Compound, Case, Method, Remark, Result
gaseous WCl5(NiPr2), name: pentachloro(diisopropylamido)tungsten, ωB97X-D3(BJ), -, largest Cl-W-N angle 180 degrees
"2×1-reconstructed Si(001), otherwise H-terminated", "reaction Si4H10(g) → Si2H5* + Si2H5* (dissociative adsorption) at neighbouring atoms of two dimers in one row (bare Si and bare Si), 2.36 nm² cell", RPBE//r2SCAN+rVV10, not checked against measurements, adsorption energy before reaction (negative if bound) 0.28 eV; reaction energy (from the separated reactants to the product) -1.58 eV